| compound | space group | system | method | remark | calculated band gap [eV] |
|---|---|---|---|---|---|
| trigonal ordered In0.5Al0.5YN2 | P3m1 | +0.5% biaxial strain in the (0001) plane | HSE06@PBE | doubtful: differences from other cells or methods may come from unequal k-meshes, smearings or other settings | 2.07 |
| trigonal YAlN2 (yttrium aluminum nitride) | P3m1 | - | HSE06@PBE | - | 2.78 |
| hexagonal V2W3N5 (vanadium tungsten nitride) | P-6m2 | - | DFT (r2SCAN) | - | 0.00 |
| TaNb3N4 | Pmm2 | +3% uniaxial strain along [010], other dimensions held | HSE06@PBE | - | 0.99 |
| BiTaSe4 | P-6m2 | +1.5% biaxial strain in the (0001) plane | DFT (LDA) | - | 0.00 |
| orthorhombic intermetallic Nb3Al5 | Pmmm | - | SCAN | - | 0.00 |
| ordered GaSe0.5S0.5 | - | 2D slab | DFT (LDA) | - | 2.40 |
| tetragonal intermetallic NbAg | P4/mmm | +1.5% biaxial strain in the (001) plane | optB88-vdW | - | 0.00 |